{"compound": "trigonal WMo3Te2Se6", "space_group": "P3m1", "method": "r2SCAN+rVV10", "number of 5p electrons per tellurium atom in filled states": 4.0, "band center ε_5p − E_VBM of occupied Te states [eV]": -3.26, "number of 4p electrons per selenium atom in filled states": 4.2, "band center ε_4p − E_VBM of occupied Se states [eV]": -3.87}
{"compound": "orthorhombic HfZr2NiAg2Al3", "space_group": "Amm2", "method": "r2SCAN", "mean atomic volume [Å3/atom]": 17.6}
{"compound": "Bi2O(PO4)", "space_group": "C2/c", "method": "r2SCAN", "average Bi Bader charge [e]": 1.73, "average P Bader charge [e]": 3.86, "average O Bader charge [e]": -1.46}
{"compound": "zinc-blende ZnPo", "method": "r2SCAN+rVV10", "theoretical VBM–CBM gap [eV]": 0.17}